Calculated properties

La3ZnSn2 in P4/mmm by LDA -> average DOS within approximately ±0.2 eV of the Fermi level 0.882 states/eV per atom
B2 RuAl in Pm-3m, -1.5% biaxial strain in the (110) plane by r²SCAN -> average DOS within approximately ±0.2 eV of the Fermi level 0.735 states/eV per atom, Fermi-surface average of v_F 5.921 10⁵ m/s, ΔE vs. the undeformed cell 8.277 meV atom⁻¹, ⟨σ_∥⟩ (tension positive) -6.914 GPa
tetragonal Mg4CuGa in I422 by HSE03 -> average DOS within approximately ±0.2 eV of the Fermi level 0.361 states/eV per atom, G_Hill 19.35 GPa, E_Hill 51.42 GPa, elastic constant C11 68.01 GPa, elastic constant C12 59.39 GPa, elastic constant C13 28.20 GPa
orthorhombic Cr4N in Cmmm, pressure: 2.5 GPa by mBEEF -> average DOS within approximately ±0.2 eV of the Fermi level 1.112 states/eV per atom
Sc2ZrZnN in P4/mmm by N12 -> average DOS within approximately ±0.2 eV of the Fermi level 0.406 states/eV per atom
hexagonal MoRh2 in P63/mmc by HSE -> average DOS within approximately ±0.2 eV of the Fermi level 0.615 states/eV per atom
Zn3GaO4 in I-42m by r2SCAN+rVV10 -> average DOS within approximately ±0.2 eV of the Fermi level 0.096 states/eV per atom
Ta2NbWSe6 in R3 by r²SCAN (remark: doubtful: it relaxed to a cell whose proportions differ from the given one's by over 8%) -> average DOS within approximately ±0.2 eV of the Fermi level 0.657 states/eV per atom, elastic constant C11 -29.81 GPa, elastic constant C12 243.6 GPa, elastic constant C13 117.2 GPa, elastic constant C33 186.8 GPa, elastic constant C44 77.08 GPa
orthorhombic Ni6TaSb in Cmmm by GGA-PBEsol -> average DOS within approximately ±0.2 eV of the Fermi level 0.530 states/eV per atom, G_Hill 81.97 GPa, E_Hill 218.6 GPa, isotropic Poisson ratio (VRH) 0.333, longitudinal sound velocity v_l (polycrystalline) 5.409 km/s, transverse acoustic velocity v_T in polycrystalline form 2.705 km/s
TiRuGa in Imma, on the lattice of ScRuGa by r2SCAN+SOC -> average DOS within approximately ±0.2 eV of the Fermi level 1.138 states/eV per atom
tetragonal MgLaPd2 in P4/mmm by r²SCAN (remark: doubtful) -> average DOS within approximately ±0.2 eV of the Fermi level 0.378 states/eV per atom
Hf2NbVN2 in Pm by revTPSS -> average DOS within approximately ±0.2 eV of the Fermi level 0.388 states/eV per atom
cubic AgNiP in F-43m by WC -> average DOS within approximately ±0.2 eV of the Fermi level 0.652 states/eV per atom, Fermi-surface average of v_F 5.925 10⁵ m/s, elastic constant C11 197.4 GPa, elastic constant C12 117.1 GPa
monoclinic PtPdIn in C2/m by HSE -> average DOS within approximately ±0.2 eV of the Fermi level 0.242 states/eV per atom
orthorhombic ZrRhPdAu in Pmmm by vdW-DF-cx -> average DOS within approximately ±0.2 eV of the Fermi level 0.218 states/eV per atom, Fermi-surface average of v_F 3.455 10⁵ m/s
rhombohedral Cd4SnS4Te in R3m by HSE -> average DOS within approximately ±0.2 eV of the Fermi level 0.068 states/eV per atom
orthorhombic HgGe2Sn2Te5 in Imm2 by GGA-PBEsol -> average DOS within approximately ±0.2 eV of the Fermi level 0.295 states/eV per atom
rhombohedral Sc2SnSb in R-3m, in the Sc2SnAs lattice by GGA-PBEsol -> average DOS within approximately ±0.2 eV of the Fermi level 0.335 states/eV per atom, Fermi-surface average of v_F 6.122 10⁵ m/s
tetragonal BaVNiP2 in I-4m2, under biaxial strain of +0.8% in the (110) plane by GGA-PBEsol -> average DOS within approximately ±0.2 eV of the Fermi level 0.453 states/eV per atom, spin polarisation of the electronic states near the Fermi level 50.32 %, largest local magnetic moment (spin contribution) 0.875 μ_B, ΔE vs. the undeformed cell 1.223 meV atom⁻¹, ⟨σ_∥⟩ (tension positive) 1.283 GPa
trigonal Cu2ZrP2 in P-3m1 by HSE -> average DOS within approximately ±0.2 eV of the Fermi level 0.093 states/eV per atom
L12 Pd3Cu by PBEsol+SOC -> average DOS within approximately ±0.2 eV of the Fermi level 1.008 states/eV per atom
tetragonal Mg3Au2Ag in P4/mmm, in the Mg3Ir2Ag lattice by PBEsol+SOC -> average DOS within approximately ±0.2 eV of the Fermi level 0.257 states/eV per atom
trigonal In2GaTe2Se in P-3m1 by LDA (VWN) (remark: doubtful) -> average DOS within approximately ±0.2 eV of the Fermi level 0.416 states/eV per atom
trigonal ZrNiAgAl in P-3m1 by HSE12s+SOC -> average DOS within approximately ±0.2 eV of the Fermi level 0.424 states/eV per atom
trigonal IrCu2 in P-3m1 by vdW-DF-C09 -> average DOS within approximately ±0.2 eV of the Fermi level 0.687 states/eV per atom, Fermi-surface average of v_F 4.342 10⁵ m/s, isotropically averaged Drude plasma energy 6.764 eV, in-plane Drude plasma frequency 7.095 eV, c-axis unscreened plasma energy 6.050 eV, (ρλ)_avg over directions 7.872 10⁻¹⁶ Ω m²
cubic Ca3Zn in Pm-3m, in the Ca3Mg lattice by PBEsol+D3(BJ) -> average DOS within approximately ±0.2 eV of the Fermi level 1.241 states/eV per atom
orthorhombic NbPt in Amm2 by AM05 -> average DOS within approximately ±0.2 eV of the Fermi level 0.975 states/eV per atom
Tl4IrO4 in C2/m by optB86b-vdW -> average DOS within approximately ±0.2 eV of the Fermi level 0.431 states/eV per atom, spin polarisation of the electronic states near the Fermi level -34.78 %, largest local magnetic moment (spin contribution) 1.417 μ_B
tetragonal MgScHf2N in P4/mmm by optB88-vdW -> average DOS within approximately ±0.2 eV of the Fermi level 0.470 states/eV per atom
tetragonal Cu2HgPbS4 in I-42m, pressure: 3 GPa by r2SCAN+SOC -> average DOS within approximately ±0.2 eV of the Fermi level 0.182 states/eV per atom
ScZn2GaAl in Imm2, on the lattice of LaZn2GaAl by r²SCAN -> average DOS within approximately ±0.2 eV of the Fermi level 0.299 states/eV per atom
marcasite-type nickel diantimonide by WC -> average DOS within approximately ±0.2 eV of the Fermi level 0.433 states/eV per atom